Computed values

Crystal & System & Theory & Shortest bond length from Te to the ligand's O [Å] & Longest bond length from Te to the ligand's O [Å] & Bond length from Te to oxo [Å] & Bond length from Te to hydroxide [Å] \\
\hline
aqueous [TeO(HO$_{2}$)$_{3}$(OH)$_{2}$]⁻ ion & octahedral, singlet, ligand bound by 3 O, protonated at O ×3; ligand, in any protonation state: peroxide & B3LYP-D4/C-PCM with no outer waters & 2.073 & 2.090 & 1.858 & 1.983 \\